## ZrPtSi₂ (space group No. 31), -1.5% biaxial strain parallel to (001)
MACE-MPA-0 (machine-learned potential) results
energy difference ΔE with respect to the unstrained lattice: 5.488 meV/atom
mean in-plane stress σ∥ (positive = tensile): -3.775 GPa

## K₄RuIrO₆ (space group No. 5)
PBE results
magnetic moment: 0.12 μ_B/atom

## HfMoN2 (space group P-6m2), -4.5% biaxial strain in the (0001) plane, other dimensions held
PBE results
frequency of the lowest Γ-point optical mode (negative values denote imaginary frequencies): -65.42 cm⁻¹

## Ti2W2Cu (space group Cm)
EAM (force field) results
remark: doubtful: it relaxed to a cell whose proportions differ from the given one's by over 8%
bulk modulus: 181 GPa